crystal, space group, method, result, measured
Zr4AsTe5, C2/m, r2SCAN+rVV10, shear modulus 38 GPa; Young's modulus 94 GPa, -
MgNbH4, P4/mmm, r2SCAN meta-GGA, magnetic moment 0.00 μB per atom, -
rutile ZnF2, -, r2SCAN meta-GGA, shear modulus 38 GPa; Young's modulus 102 GPa, "shear modulus 39.37 GPa (rutile, 296 K, Hill average from single-crystal elastic constants, ultrasonic pulse)"
InAl2N3, Cmc21, evGW0, calculated band gap 3.55 eV, -